## decomposition of surface-bound CH₃CH to surface-bound CH₃C and hydrogen adatom on Ru(0001)
rev-vdW-DF2 results
C–H distance in the transition state, breaking bond: 1.43 Å
modulus of the imaginary harmonic frequency of the transition structure on a rigid slab: 470 cm^-1
net QTAIM charge on the adsorbate in the transition state: -0.39 e
zero-point energy correction to the forward activation energy: -0.06 eV